DFT results

r2SCAN gives Pt5SiSb (space group P4/mmm) a shear modulus G of 26.1 GPa and an elastic modulus of 75 GPa.

PBE gives Ni5EuP3 (space group Cmcm) a shear modulus G of 69.4 GPa and an elastic modulus of 180 GPa.

PBE predicts that V2SiB2 (space group Pmmn) (spin-unpolarized) has a shear modulus G of 200 GPa and an elastic modulus of 470 GPa.

r2SCAN gives Zr3Ta5V16 (space group P-43m) a shear modulus G of 15 GPa and an elastic modulus of 43 GPa.

r2SCAN gives GdPdGe2 (space group Cmcm) a shear modulus G of 27.3 GPa and an elastic modulus of 75 GPa.

r2SCAN predicts that V4TiC4 (space group I4/m) has a shear modulus G of 161 GPa and an elastic modulus of 394 GPa.

PBE gives AlTi2B6 (space group P6/mmm) a shear modulus G of 174.5 GPa and an elastic modulus of 416 GPa.

r2SCAN gives wurtzite beryllium oxide a shear modulus G of 167 GPa and an elastic modulus of 402 GPa. When it is measured, the shear modulus is 161.8 GPa (polycrystal, 298 K) and the Young's modulus is 380 GPa (ceramic, 298 K).

PBE predicts that Zr2CS MAX phase (space group P63/mmc) has a shear modulus G of 114 GPa and an elastic modulus of 278 GPa.

r2SCAN gives MnCe2N3 (space group Immm) a shear modulus G of 105 GPa and an elastic modulus of 258 GPa.

r2SCAN gives CuIrB (space group Fdd2) a shear modulus G of 72 GPa and an elastic modulus of 193 GPa.

r2SCAN predicts that YLi2RbF6 (space group Pmma) has a shear modulus G of 25 GPa and an elastic modulus of 63 GPa.